## C$_{12}$H$_{12}$N$_2$Te$_2$ in No. 2
r2SCAN+D3(BJ) results
hole effective mass (harmonic mean over directions): 1.268 m0

## NiCuAl4 in P3m1, -3% biaxial strain in the (10-10) plane
LDA results
calculated E$_g$: 0.0 eV

## PtZn$_8$ in No. 139, under biaxial strain of -1% in the (001) plane
MACE-MPA-0 (machine-learned potential) results
average volume per atom: 14 Å3/atom

## PdFeCl4 in I-4, spins parallel
WC results
average volume per atom: 25 Å3/atom

## Fr$_2$SnH$_6$ in No. 164
TASK results
calculated E$_g$: 3.1 eV

## N-Nb2O5 in C2/m, -3.6% biaxial strain in the (001) plane, other dimensions held
HSE06 results
average electron effective mass: 0.79 m0
lab value: unstrained Nb2O5 (phase not stated): electron mass 3 m_e (density-of-states)

## SbGaSe$_2$Te in No. 160
rVV10 results
remark: doubtful: the average over energy may be far from the value at the Fermi level itself, and can even change the other way
density of states within about 0.2 eV of the Fermi energy: 0.320 states/eV per atom

## ZrIrSi in No. 189
r2SCAN results
average volume per atom: 17 Å3/atom